Calculated properties

the reaction COH* → CO* + H* on Al/Cu-terminated θ-CuAl2(101) was studied in RPBE//rev-vdW-DF2 (remark: not checked against measurements), where its reaction energy relative to isolated adsorbed species, without coadsorbate interactions equals -0.83 eV. CH3CH2I* → C2H5* + I* on Rh(111) already carrying 3.0 × 10¹⁴ PF3/cm² (1.01 nm² of surface per periodic cell) was studied in r2SCAN+rVV10//rev-vdW-DF2 (remark: not checked against measurements; the slab's lower magnetic state isn't used), where its reaction energy relative to isolated adsorbed species, without coadsorbate interactions equals -1.36 eV. Within r2SCAN+rVV10//rev-vdW-DF2, Al(CH3)2Cl2* + Cu* → Al(CH3)Cl2* + Cu(CH3)* on η2-CuAl(001) (axes b < c < a) with mixed Al/Cu termination (remark: this method puts whole depositions too far uphill) is found to have a reaction energy relative to isolated adsorbed species, without coadsorbate interactions of -0.90 eV. CH3OH* → CH2OH* + H* on Ir(111) already carrying 2.9 × 10¹⁴ CH2CHCH2/cm² (1.03 nm² of surface per periodic cell) was studied in r2SCAN+rVV10//rev-vdW-DF2 (remark: not checked against measurements), where its reaction energy relative to isolated adsorbed species, without coadsorbate interactions equals -0.32 eV. Within rev-vdW-DF2, cleavage of CH3N(CH2)CH3* into CH3N(CH)CH3* + H* on a D0₂₃ ZrAl3(110) slab terminated by Al (remark: not checked against measurements) is found to have a reaction energy relative to isolated adsorbed species, without coadsorbate interactions of 0.83 eV. Within ωB97M-V//r2SCAN+rVV10, the ligand transfer F* + BCl3 → Cl* + BFCl2, which hands Cl to a top Al atom (originally bonded to 5 F; already with 2 Cl in place of as many F) on five-coordinate site of α-AlF3(01-12) (simulation cell with a 1.92 nm² cross-section parallel to the surface) (remark: not checked against measurements; other bonds change too; the ligand ends on another atom) is found to have a ΔE (separated reactants → separated products) of -0.39 eV. Within optB88-vdW//rev-vdW-DF2, the elementary step *SiCl3OH → *SiCl2OH + *Cl on tetragonal-phase MoSi2(110) with mixed Mo/Si termination (remark: not checked against measurements) is found to have a reaction energy relative to isolated adsorbed species, without coadsorbate interactions of -0.41 eV. Within r2SCAN+rVV10//rev-vdW-DF2, splitting of chemisorbed Al(CH2CHCH2)I2 into adsorbed Al(CH2CHCH2)I and an iodine adatom on Al-terminated NiAl(100) (remark: this method puts whole depositions too far uphill) is found to have a reaction energy relative to isolated adsorbed species, without coadsorbate interactions of -0.13 eV. Within r2SCAN+rVV10//rev-vdW-DF2, bond cleavage in Mo(NH2)(PF3)* yielding Mo(NH)(PF3)* and H* on the Mo/N-terminated (001) facet of β-phase Mo2N (remark: this method puts whole depositions too far uphill) is found to have a reaction energy relative to isolated adsorbed species, without coadsorbate interactions of -0.10 eV. Within r2SCAN+rVV10//rev-vdW-DF2, surface Si3H8 splitting into SiH3SiH2 and SiH3, all adsorbed, on Ni/Si-terminated NiSi(111) precovered with 1.3 iPr-amd per nm² (1.54 nm² cell, iPr-amd: N,N'-diisopropylacetamidinate) (remark: not checked against measurements; an adsorbed state may be short-lived; only a state on top of the layer, and a chemisorbed one may have been missed; it may split as it lands) is found to have a reaction energy relative to isolated adsorbed species, without coadsorbate interactions of -1.81 eV. Within rev-vdW-DF2, the reaction HCl* + O* → OH* + Cl* on Al/Ru-terminated RuAl(110) (remark: not checked against measurements) is found to have a reaction energy relative to isolated adsorbed species, without coadsorbate interactions of -1.04 eV. The reaction AlMe3 → AlMe2* + Me* (dissociative adsorption) on adsorbate-free Co(0001) (cell cross-section 0.84 nm² parallel to the surface) was studied in rev-vdW-DF2//r2SCAN+rVV10 (remark: not checked against measurements; other bonds change too), where its reaction energy ΔE, separated reactants → product equals -2.10 eV. The reaction PHC(CH3)3* → PC(CH3)3* + H* (decomposition of an adsorbed fragment; the group's H moves to a surface Ge atom that is three or more bonds from its site, and its P atom bonds to a surface Si atom that is two bonds from its site) at the two atoms of one dimer (Si-PHC(CH3)3 and Si-H) on otherwise clean Si0.5Ge0.5(001)(2×1) of an unrelaxed epilayer lattice-locked to silicon, −2.0% biaxial strain (cell cross-section 2.36 nm² parallel to the surface) was studied in RPBE//r2SCAN+rVV10 (remark: not checked against measurements; one random arrangement of the alloy), where its energy of the products relative to the reactants equals -0.12 eV and its energy of reaction to the product, lowest-energy site found equals -0.58 eV. The etch step (*Si)SiF3 → *SiF + SiF2(g) (SiF2 leaving; once the site has reacted with 2 HF) on Si(110), with one H on each top Si atom (1.25 nm² cell) was studied in HSE06-D3(BJ)//r2SCAN+rVV10 with a CCSD(T) cluster correction (remark: r2SCAN+rVV10 missed its lab check on desorption; may include the relief of strain in an etched pit), where its energy of reaction to form the isolated products equals 0.95 eV and its desorption energy E_des of the volatile product equals 0.33 eV. The reaction O-Ti(NMe2)3* → O-Ti(NMe2)(NMeCH2)* + HNMe2 (hydrogen transfer between ligands; following O-H* + Ti(NMe2)4 → O-Ti(NMe2)3* + HNMe2; the grafted Ti is bonded to one O of the surface) on anatase TiO2(001) ALD starting surface with 4.7 terminal hydroxyls (OH) per nm² (cell cross-section 1.28 nm² parallel to the surface) was studied in RPBE//r2SCAN+rVV10 (remark: not checked against measurements; the starting surface has a lower form), where its reaction energy ΔEr to the isolated products equals 1.48 eV, its energy of reaction to the separated products, best of the sites examined equals 1.16 eV, its reaction energy to the adsorbed products, before desorption equals 0.95 eV and its desorption energy E_des (gaseous product) equals 0.53 eV. The reaction O-Zr(NMe2)3* + O → O-Zr(NMe2)2(NMeCH2)* + OH (hydrogen abstraction by a radical; following O-H* + Zr(NMe2)4 → O-Zr(NMe2)3* + HNMe2; the grafted Zr is bonded to one O and one OH of the surface) on SiO2(101) surface (α-cristobalite) bearing 4.9 OH/nm² as single silanols (cell cross-section 1.63 nm² parallel to the surface) was studied in r2SCAN+rVV10 (remark: not checked against measurements; the starting surface has a lower form), where its reaction energy at the most stable site found, from separated reactants to separated products equals -0.84 eV. the Langmuir–Hinshelwood step TiI4(a) + Si(a) → TiI3(a) + SiI(a) on the Si/Ti-terminated (0001) face of Ti5Si3 was studied in r2SCAN+rVV10//rev-vdW-DF2 (remark: this method puts whole depositions too far uphill; run without spin, with rev-vdW-DF2's change with spin added; the program warned about an electronic state), where its reaction energy relative to isolated adsorbed species, without coadsorbate interactions equals -0.81 eV. Within optB88-vdW//rev-vdW-DF2, the reaction HCHO* → HCO* + H* on Ru(0001) precovered with 2.0 CH2CHCHCH2 per nm² (1.02 nm² cell) (remark: not checked against measurements; an adsorbed state may be short-lived) is found to have a reaction energy relative to isolated adsorbed species, without coadsorbate interactions of -0.33 eV. Within optB88-vdW//rev-vdW-DF2, the reaction iPr-dad* → CH3CH(CH3)NCHCHNC(CH3)CH3* + H* on Ni(111) (iPr-dad: 1,4-diisopropyl-1,4-diazabutadiene) (remark: not checked against measurements) is found to have a reaction energy relative to isolated adsorbed species, without coadsorbate interactions of -0.14 eV. The reaction Zr-O + H2S → Zr-SH + H-O of one molecule with one Zr-O bond in amorphous-phase ZrO2 (for one representative 2.18 Å Zr–O bond, attacked Zr coordinated by 7 O, leaving O by 3 Zr, at 102° and 103° to the breaking bond) was studied in PBE0-D3(BJ) on r2SCAN+rVV10 geometries (remark: the same calculation in r2SCAN+rVV10 missed its lab check on reaction energies; a learned potential made the glass; other bonds change too; the search is unsure in glasses with a metal; the attacked bond doesn't fully break), where its reaction energy relative to the gas-phase molecule and the pristine glass (negative = exothermic) equals 1.61 eV. The ligand transfer F* + AlCl(CH3)2 → CH3* + AlFCl(CH3), which hands CH3 to a top Ga atom (originally bonded to 3 N and 3 F) on GaN(0001) at θ(F) = 0.75 ML with respect to top-layer Ga (simulation cell with a 1.40 nm² cross-section parallel to the surface) was studied in RPBE//r2SCAN+rVV10 (remark: not checked against measurements; the polar slab has an unscreened field), where its reaction energy to the adsorbed products, referenced to the separated reactants, excluding desorption equals -2.71 eV and its E_rxn for the most stable form of the surface found, isolated reactants to isolated products equals -1.03 eV. Within PBE0-D3(BJ) on r2SCAN+rVV10 geometries, the reaction La-O + NH3 → La-NH2 + H-O of one molecule with one La-O bond in amorphous La2O3 (mean over 3 typical bonds) (remark: the same calculation in r2SCAN+rVV10 missed its lab check on reaction energies; a learned potential made the glass; the search is unsure in glasses with a metal; at some sites the attacked bond doesn't fully break; at some sites it includes a lasting rearrangement of the glass) is found to have a reaction energy relative to the gas-phase molecule and the pristine glass (negative = exothermic) of 0.20 eV. Within rev-vdW-DF2 on r2SCAN+rVV10 geometries, the reaction Si-O + H2S → Si-SH + H-O of one molecule with one Si-O bond in amorphous organosilicate dielectric (SiCOH) averaging 0.33 methyl groups per silicon atom (simulated as Si30C10O55H30) (one site chosen for a low-lying TS, d(Si–O) = 1.63 Å, ∠Si–O–Si = 126°, 4 O on the attacked Si, 2 Si on the leaving O) (remark: the same calculation in r2SCAN+rVV10 missed its lab check on reaction energies; the glass is a bond-switching model) is found to have a reaction energy relative to the gas-phase molecule and the pristine glass (negative = exothermic) of 0.60 eV. F elimination from adsorbed SiF4 to adsorbed SiF3 on Si-terminated IrSi(011) (lattice axes b < a < c) carrying 5.1 Cl/nm² (1.57 nm² of surface per periodic cell) was studied in r2SCAN+rVV10//rev-vdW-DF2 (remark: not checked against measurements), where its reaction energy relative to isolated adsorbed species, without coadsorbate interactions equals -0.03 eV.